Relaxed structures from a DFT study of one Sr atom on free-standing monolayer h-BN with a four-atom hole (one N and its three neighbours) whose 6 rim atoms each carry one H

They can include metastable forms and reference structures, such as a clean host or a free molecule. Learned potentials proposed many of the starting structures, and made any amorphous part.

A slab (B33H6N35Sr), relaxed in r2SCAN+rVV10:
75
Lattice="14.9964 0 0 -7.4982 12.9873 0 0 0 14" pbc="T T F"
H 1.236 1.422 4.846
H 13.699 1.289 5.349
N 1.239 2.335 5.27
B -0.024 2.969 5.542
N -1.276 2.275 5.556
B 2.494 2.934 5.644
N 3.73 2.175 5.809
N -0.012 4.371 5.862
N 2.494 4.357 5.879
B 1.241 5.078 5.93
N 4.998 0.012 6.039
B 3.757 0.743 5.997
B 6.251 0.734 6.045
N 6.24 2.176 6.034
B 4.989 2.899 5.952
B 12.488 2.901 5.954
N 4.992 4.34 6.028
B -1.262 5.07 6.022
B 3.742 5.066 6.029
N 7.494 0.01 6.105
B 7.495 2.895 6.127
N -2.509 4.343 6.067
N -1.26 6.507 6.126
N 1.24 6.51 6.07
B -0.011 7.227 6.12
N -1.254 10.831 6.145
H 7.932 11.298 6.066
B -2.495 11.552 6.132
B -0.006 11.554 6.146
B 8.744 0.729 6.179
N 8.746 2.172 6.177
N 11.264 2.158 6.205
B 10.005 2.886 6.194
N 7.491 4.337 6.175
N 9.993 4.332 6.196
B 6.24 5.059 6.168
B 8.741 5.057 6.231
B 11.241 5.057 6.188
N 3.739 6.502 6.155
B -2.508 7.22 6.204
B 2.489 7.224 6.155
N -2.506 8.662 6.21
N -0.012 8.667 6.162
N 2.483 8.662 6.24
B -3.753 9.374 6.242
B -1.258 9.387 6.174
B 1.237 9.387 6.203
N -6.197 10.8 6.174
N -3.735 10.819 6.192
N 1.236 10.829 6.208
B -4.979 11.525 6.18
N 9.984 0.005 6.299
H 1.678 0.477 6.283
N 6.237 6.499 6.299
N 8.736 6.501 6.313
N 11.24 6.499 6.251
B 4.985 7.219 6.293
B 9.99 7.216 6.313
N 9.99 8.659 6.326
B 2.479 11.548 6.325
N -4.942 12.965 6.259
B 11.231 0.725 6.447
B 7.484 7.227 6.386
N 4.974 8.652 6.443
B 3.724 9.376 6.394
B 8.735 9.376 6.355
N 7.479 8.674 6.524
N 3.708 10.814 6.475
B 6.207 9.363 6.695
B 4.914 11.519 6.83
N 4.885 12.953 6.849
H 13.21 0.464 7.143
N 6.093 10.743 7.084
H 6.877 11.196 7.531
Sr 2.482 0.16 9.154

A slab (B33H6N35Sr), relaxed in r2SCAN+rVV10:
75
Lattice="14.9964 0 0 -7.4982 12.9873 0 0 0 14" pbc="T T F"
H 1.235 1.453 4.853
N 1.238 2.353 5.303
H 13.698 1.303 5.378
N -1.276 2.285 5.602
B -0.024 2.979 5.596
B 2.495 2.943 5.69
N 3.732 2.18 5.839
N -0.011 4.375 5.944
B 3.758 0.745 6.006
B 4.99 2.902 6
B 12.488 2.906 6.012
N 2.495 4.36 5.954
B 1.242 5.081 6.019
H 7.932 11.291 6.024
N 4.999 0.014 6.067
B 6.252 0.737 6.094
N 6.241 2.179 6.083
N -2.507 4.346 6.142
N 4.992 4.342 6.092
B -1.261 5.073 6.109
B 3.743 5.068 6.106
N -6.197 10.797 6.146
N 7.494 0.012 6.171
B 8.745 0.731 6.245
N 8.747 2.174 6.237
B 7.495 2.898 6.184
N 7.491 4.339 6.233
B 6.241 5.062 6.23
N -1.258 6.509 6.224
N 1.241 6.512 6.176
N 3.74 6.503 6.245
B -0.009 7.229 6.225
N -3.735 10.82 6.208
N -1.253 10.834 6.212
B -4.98 11.524 6.163
B -2.494 11.554 6.168
B -0.005 11.556 6.223
N -4.945 12.963 6.234
H 1.675 0.474 6.257
N 11.265 2.162 6.259
B 10.006 2.888 6.254
N 9.994 4.335 6.258
B 8.742 5.059 6.289
B 11.242 5.059 6.258
N 11.241 6.501 6.321
B -2.507 7.222 6.285
B 2.489 7.226 6.257
N -2.504 8.664 6.28
N -0.011 8.67 6.266
N 2.483 8.664 6.344
B -3.752 9.376 6.28
B -1.257 9.389 6.255
B 1.238 9.389 6.305
N 1.236 10.832 6.301
N 9.985 0.008 6.369
N 6.239 6.501 6.361
N 8.737 6.504 6.363
B 4.986 7.221 6.367
B 7.486 7.229 6.432
B 9.991 7.219 6.364
N 9.992 8.662 6.356
B 8.736 9.378 6.363
B 2.48 11.552 6.407
B 11.234 0.728 6.502
N 4.976 8.655 6.513
N 7.482 8.678 6.55
B 3.726 9.379 6.478
N 3.71 10.818 6.551
B 6.213 9.369 6.734
B 4.922 11.525 6.878
N 4.893 12.958 6.891
N 6.109 10.753 7.109
H 13.222 0.47 7.171
H 6.904 11.212 7.529
Sr 2.502 0.121 9.147

A slab (B33H6N35Sr), relaxed in r2SCAN+rVV10:
75
Lattice="14.9964 0 0 -7.4982 12.9873 0 0 0 14" pbc="T T F"
H 1.258 1.385 5.045
H 13.701 1.287 5.424
N 1.245 2.332 5.387
N -1.275 2.273 5.637
B -0.017 2.956 5.636
B 2.504 2.921 5.78
N 3.73 2.167 5.954
B 12.484 2.89 6.047
N -0.006 4.348 6.046
N 2.498 4.349 6.013
B 3.746 0.722 6.112
B 6.246 0.719 6.145
B 4.987 2.885 6.092
B -1.267 5.063 6.149
B 1.254 5.072 6.066
N -2.499 12.984 6.121
N 6.24 2.164 6.158
B 7.493 2.882 6.249
N 4.994 4.33 6.174
N 12.489 4.332 6.177
B 3.75 5.058 6.17
N -1.258 6.494 6.246
N 1.243 6.499 6.199
B -0.008 7.218 6.245
N -1.251 10.818 6.239
H 7.943 11.286 6.193
B -2.497 11.54 6.217
B -0.005 11.541 6.245
N -0.004 12.984 6.203
B 8.744 0.716 6.278
N 11.265 2.147 6.293
N 8.747 2.16 6.284
B 10.004 2.874 6.299
N 7.492 4.325 6.31
N 9.994 4.321 6.314
B 6.242 5.048 6.312
B 11.238 5.048 6.306
N 3.742 6.492 6.299
B -2.509 7.211 6.323
B 2.494 7.215 6.291
N -2.503 8.649 6.321
N -0.009 8.654 6.281
B -1.258 9.376 6.281
B 1.239 9.376 6.323
N -6.193 10.788 6.341
N -3.732 10.804 6.284
N 1.238 10.817 6.318
B -4.975 11.523 6.307
N -4.948 12.948 6.289
B 8.741 5.047 6.363
N 6.239 6.488 6.447
N 11.241 6.487 6.376
B 4.988 7.208 6.44
B 9.99 7.209 6.448
N 2.485 8.65 6.372
B -3.752 9.368 6.355
B 2.481 11.536 6.433
N 2.488 12.98 6.394
H 1.707 0.448 6.547
B 11.233 0.711 6.534
N 8.738 6.49 6.453
B 7.486 7.217 6.53
N 9.993 8.648 6.465
B 3.727 9.365 6.526
B 8.739 9.37 6.506
N 4.975 8.641 6.587
N 3.71 10.803 6.593
N 7.481 8.662 6.672
B 6.21 9.352 6.837
B 4.916 11.51 6.941
N 4.891 12.944 6.931
H 13.208 0.46 7.245
N 6.091 10.736 7.216
H 6.886 11.198 7.626
Sr 0.148 3.325 8.955

A slab (B33H6N35Sr), relaxed in r2SCAN+rVV10:
75
Lattice="14.9964 0 0 -7.4982 12.9873 0 0 0 14" pbc="T T F"
H 1.217 1.43 4.851
N 1.22 2.332 5.297
H 13.679 1.284 5.37
N -1.296 2.267 5.59
B -0.043 2.961 5.584
B 2.475 2.924 5.683
N 3.712 2.162 5.839
N 2.476 4.343 5.941
N -0.031 4.358 5.927
B 3.738 0.728 6.013
B 4.971 2.885 5.996
B 12.469 2.888 5.998
B 1.222 5.064 6.003
B 6.232 0.719 6.09
N 6.221 2.162 6.078
N 4.973 4.325 6.085
N 12.469 4.329 6.126
B -1.281 5.056 6.091
B 3.723 5.051 6.095
H 7.912 11.277 6.05
N -2.52 12.984 6.071
B 8.726 0.714 6.233
N 11.245 2.144 6.246
N 8.727 2.157 6.226
B 7.476 2.88 6.176
B 9.986 2.871 6.242
N 7.472 4.322 6.226
N 9.974 4.318 6.247
B 6.222 5.045 6.225
B 11.223 5.042 6.246
N -1.278 6.492 6.206
N 1.222 6.495 6.158
N 3.72 6.486 6.234
B -0.029 7.212 6.207
B 2.47 7.209 6.241
N -0.03 8.653 6.249
B -1.277 9.372 6.246
N -6.216 10.781 6.17
N -3.755 10.803 6.22
N -1.273 10.817 6.207
B -4.999 11.508 6.184
B -2.514 11.537 6.172
B -0.025 11.539 6.212
N -0.024 12.982 6.162
H 1.655 0.458 6.261
B 8.722 5.042 6.283
N 11.221 6.484 6.312
B -2.527 7.205 6.274
N -2.524 8.647 6.274
N 2.463 8.646 6.328
B -3.772 9.359 6.285
B 1.218 9.372 6.289
N 1.216 10.815 6.286
N -4.964 12.948 6.25
N 6.219 6.484 6.358
N 8.717 6.486 6.362
B 4.966 7.204 6.361
B 7.466 7.212 6.433
B 9.971 7.202 6.363
N 9.972 8.644 6.363
B 8.716 9.361 6.377
B 2.461 11.534 6.393
N 2.467 12.978 6.355
B 11.214 0.711 6.49
N 4.956 8.637 6.508
B 3.706 9.361 6.468
N 3.69 10.8 6.54
N 7.462 8.66 6.558
B 6.192 9.351 6.738
B 4.901 11.507 6.874
N 4.872 12.941 6.883
N 6.084 10.735 7.115
H 13.201 0.453 7.166
H 6.876 11.193 7.542
Sr 2.422 0.191 9.149

A slab (B33H6N35Sr), relaxed in r2SCAN+rVV10:
75
Lattice="14.9964 0 0 -7.4982 12.9873 0 0 0 14" pbc="T T F"
H 1.944 0.13 5.407
H 1.085 1.62 5.406
H 13.601 1.49 5.856
H 8.09 11.035 5.859
N 1.194 2.357 6.111
N -4.861 12.844 6.112
B 3.788 0.7 6.394
N 3.747 2.164 6.391
B 2.5 2.932 6.393
N -1.287 2.299 6.483
B -0.038 3.02 6.461
N -6.152 10.724 6.486
B -4.903 11.446 6.463
N 5.014 0.001 6.73
B 4.997 2.886 6.659
N 2.507 4.343 6.73
B 6.259 0.727 6.839
N 6.251 2.17 6.798
N 5.005 4.33 6.798
B 3.758 5.059 6.839
N -0.001 4.378 6.899
B 1.263 5.073 6.896
N -3.708 10.798 6.9
B -2.475 11.546 6.896
N 7.506 0.008 6.985
B 7.501 2.89 6.963
B 12.492 2.91 6.981
N 7.503 4.333 7.011
B 6.252 5.052 6.964
N 3.759 6.498 6.986
B 8.765 9.364 6.984
B 8.754 0.727 7.076
N 8.754 2.17 7.078
B -1.247 5.073 7.11
B 8.751 5.053 7.131
N 1.263 6.504 7.058
N 6.255 6.497 7.079
B 2.512 7.222 7.058
B 5.006 7.219 7.078
N 2.508 8.662 7.137
B -3.729 9.372 7.111
B 1.259 9.386 7.149
N -1.235 10.83 7.057
N 1.257 10.829 7.137
B 0.012 11.553 7.057
N 9.998 0.005 7.216
N 11.272 2.157 7.211
B 10.009 2.885 7.161
N -2.493 4.342 7.167
N 10.004 4.33 7.181
B 11.252 5.057 7.244
N -1.239 6.506 7.223
N 8.752 6.5 7.182
B 0.012 7.223 7.159
B 7.502 7.227 7.163
B 10.005 7.217 7.245
N -4.985 8.659 7.169
N -2.484 8.662 7.223
N 0.011 8.666 7.173
N 5.003 8.657 7.218
N 7.503 8.685 7.214
B -1.237 9.388 7.159
B 3.752 9.379 7.232
B 2.5 11.549 7.231
Sr 0.14 0.083 7.287
N -3.742 6.499 7.298
B -2.489 7.222 7.269
N 3.742 10.82 7.342
B 11.234 0.722 7.425
B 6.241 9.369 7.427
B 4.935 11.509 7.755
N 6.157 10.745 7.9
N 4.886 12.949 7.898
H 12.976 0.427 8.592
H 6.857 11.026 8.594

A slab (B33H6N35Sr), relaxed in r2SCAN+rVV10:
75
Lattice="14.9964 0 0 -7.4982 12.9873 0 0 0 14" pbc="T T F"
H 1.305 1.519 5.418
H 13.56 1.575 5.478
N 1.243 2.345 6.009
N -1.295 2.311 6.184
B -0.018 3.005 6.247
H 8.153 10.996 6.202
B 2.504 2.925 6.452
N 3.74 2.164 6.598
B 3.772 0.721 6.741
B 6.266 0.719 6.74
B 5 2.887 6.735
B 12.493 2.906 6.744
N 2.508 4.343 6.723
N 0 4.364 6.704
N -2.481 12.98 6.716
N 6.256 2.164 6.773
B 1.259 5.066 6.793
N 0.015 12.983 6.807
B 8.759 0.716 6.904
N 8.762 2.16 6.936
B 7.507 2.884 6.9
N 5.007 4.328 6.853
B -1.247 5.061 6.908
B 3.758 5.052 6.874
N -1.234 10.817 6.915
B -2.476 11.539 6.884
B 0.013 11.54 6.885
Sr 14.847 0.088 6.996
N 11.283 2.145 7.002
B 10.017 2.875 7.003
N -2.493 4.332 6.962
N 7.506 4.325 7.006
B 6.255 5.047 7.008
N -1.242 6.493 7.044
N 1.258 6.496 6.954
N 3.757 6.489 7.015
B 0.008 7.213 7.008
B 2.507 7.211 7.017
N 0.007 8.654 7.016
B -1.24 9.375 7.013
B 1.255 9.374 7.023
N -6.199 10.783 6.981
N -3.714 10.803 7.005
N 1.255 10.817 6.98
B -4.949 11.515 7.001
N -4.942 12.964 7.018
N 10.008 4.32 7.072
B 8.755 5.044 7.109
B 11.257 5.044 7.106
B -2.489 7.207 7.134
N -2.486 8.648 7.105
N 2.502 8.65 7.08
B -3.733 9.363 7.129
B 2.493 11.537 7.111
N 2.501 12.981 7.05
N -3.738 6.484 7.205
N 6.254 6.487 7.165
N 8.752 6.488 7.237
B 5.002 7.207 7.15
B 3.741 9.365 7.233
B 11.23 0.716 7.262
B 7.499 7.214 7.277
B 10.008 7.201 7.27
N -4.983 8.646 7.293
N 4.991 8.644 7.3
B 8.76 9.36 7.265
N 3.721 10.806 7.315
N 7.495 8.667 7.412
B 6.219 9.357 7.561
H 2.05 0.426 7.801
B 4.89 11.503 7.763
N 4.853 12.956 7.819
N 6.093 10.742 7.998
H 12.922 0.462 8.521
H 6.843 11.104 8.582
